Calculated properties

Compound, System, Theory, Remark, Zn 2p core-level binding energy shift relative to the Zn average in the defect-free film [eV]
amorphous InGaZnO4 cooled from the melt at 270 K/ps, "Zn atom (neighbours O at 1.92, 1.94 and 2.00 Å; H at 1.62 Å; nearest metal Ga at 2.98 Å; 1.62 Å from the defect) at interstitial H (charge -1; as H on metal; nearest metals Zn at 1.6 Å, In at 1.8 Å, Ga at 2.5 Å, Zn at 3.0 Å and In at 3.2 Å)", LAK ΔSCF on r2SCAN geometries, "not checked against measurements; a learned potential made the glass; usually not the lowest form at this charge; without the cell's charged background, about 0.2 eV higher per unit of positive charge", 0.02